Simulation summary

r2SCAN meta-GGA predicts that cubic Ra2YPuO6 in No. 225 has a magnitude of the Pu spin magnetic moment with spin-orbit coupling of 2.54 μ_B.